Crystal	Symmetry	System	Method	Remark	Result	expt.
tetragonal SrMoO₄	-	Ni dopant on a Mo site, 1 out of 4	DD-r2SCANH	-	calculated largest spacing between adjacent energy levels near the Fermi level 3.288 eV; calculated highest occupied to lowest unoccupied eigenvalue gap 3.288 eV; net magnetic moment of the simulation cell (spin only) 4 μB; maximum atom-resolved spin moment 0.889 μB	-
Cs₂TiF₄Cl₂	#12	S dopant on a Cl site, 1 out of 8	GW (G0W0 from r2SCAN)	doubtful	calculated largest spacing between adjacent energy levels near the Fermi level 3.759 eV	-
NaGaGeO₄	#82	Al dopant on a Ga site, 1 out of 5	HSE06	-	calculated largest spacing between adjacent energy levels near the Fermi level 5.351 eV; calculated highest occupied to lowest unoccupied eigenvalue gap 5.351 eV	-
baddeleyite (ZrO₂)	-	Ru dopant on a Zr site, 1 out of 8	PBEsol	doubtful	calculated largest spacing between adjacent energy levels near the Fermi level 1.168 eV	undoped ZrO2 (monoclinic, P21/c): band gap = 5.83 eV (direct)